Simulation summary

* (Ta, N) co-substituted perovskite CaTiO3 (1 Ta on Ti sites and 1 N on O sites per 8 formula units), most favorable arrangement found, cell and ions relaxed, space group P1, referred to pseudo-cubic axes a ≤ b ≤ c: PBEsol on r²SCAN+rVV10 geometries (remark: not checked against measurements) a-axis Born effective charge averaged over the N atoms -2.16 e, average Born effective charge of N along the b axis -2.20 e, Born effective charge along c averaged over all N ions -7.12 e